Calculated properties

[r2SCAN + SOC] BaMo2O4(PO4)2 in P21/c: Eg (r2SCAN+SOC) = 3.28 eV
[r2SCAN+U] Zn2FeP2O8 in P-1: E above hull = 5 meV atom⁻¹, mass density = 3.97 g/cm³
[r2SCAN+U] Mn9(PO4)8 in P-1: m*h,b = 16 m₀
[DFT (r2SCAN)] In4NiSc5 in P4/mmm: mean atomic volume = 21.0 Å³/atom
[r2SCAN+rVV10] Eu2CdAs2 in Cmc21: ⟨q_Bader⟩(Eu) = 1.33 e, ⟨q_Bader⟩(Cd) = 0.24 e, ⟨q_Bader⟩(As) = -1.44 e
[DFT (r2SCAN)] SnGa2Mg in P4/mmm: width of the hyperbolic region = 0.00 eV, ⟨ε2^inter⟩ (800–2500 nm) = 65
[DFT (r2SCAN)] Pd5ScS in P4/mmm: CIE 1976 lightness = 78, redness (a*) = 4, CIE b* = 6, C* = 7
[r2SCAN + SOC] cubic double perovskite TaBiBa2O6: energy separation of the spin-split valence bands = 0.00 meV, valence-band linear Rashba/Dresselhaus spin-splitting coefficient = 0.00 eV Å, conduction-band spin splitting = 0.00 meV, CB spin-splitting coefficient α = 0.00 eV Å
[r2SCAN+rVV10 shifted to the HSE06 gap] C10H20I2Si2 in P-1: principal refractive index at 589 nm (38° from b) = 1.77, refractive index n for 589 nm light polarised at 50° to the c axis = 1.88, index of refraction at 589 nm along a principal axis tilted 5° from a = 1.91
[r2SCAN+rVV10] Ca2BaSbAs in P4mm: ratio of bulk to shear moduli (K/G) = 2.93, longitudinal wave speed cL = 3.40 km s⁻¹, shear-wave speed cs = 1.65 km s⁻¹, vm = 1.85 km s⁻¹, Debye temperature = 162 K, amorphous limit of the lattice thermal conductivity = 0.32 W m⁻¹ K⁻¹
[DFT (r2SCAN)] Al4Pd3Mn in P4/mmm: resistivity–mean free path product along the worst axis = 19.8 ×10⁻¹⁶ Ω m²
[DFT (r2SCAN)] RuTa4C2 in Cmcm: number of 5d electrons per tantalum atom in filled states = 3.8, mean energy of the filled tantalum 5d states measured from the Fermi level = -3.51 eV, number of 4d electrons per ruthenium atom in filled states = 7.3, mean energy of the filled ruthenium 4d states measured from the Fermi level = -3.14 eV, number of 2p electrons per carbon atom in filled states = 3.3, mean energy of the filled carbon 2p states measured from the Fermi level = -4.85 eV
[DFT (r2SCAN)] Mg2La13 in P-1: DOS at EF = 1.23 per eV per atom
[DFT (r2SCAN)] TlPd2 in Pnma: single-crystal elastic constant C11 = 159 GPa, single-crystal elastic constant C12 = 115 GPa, single-crystal elastic constant C13 = 89.8 GPa, single-crystal elastic constant C22 = 162 GPa, single-crystal elastic constant C23 = 123 GPa, single-crystal elastic constant C33 = 193 GPa
[hybrid DFT (HSE06)] MnV2TeO7 in P-1: theoretical band gap = 2.80 eV
[r2SCAN+rVV10] TiRb2Se3 in Cmcm: effective mass of electrons along the crystallographic c axis = 0.33 m₀, electron m* (∥ a) = 15 m₀, effective mass of electrons along the crystallographic b axis = 25 m₀